DFT results

formula, symmetry, functional, ⟨d⟩ from the Al site to its 12 NNs [Å]
In2Al, C2/m, DFT-PBEsol, 3.152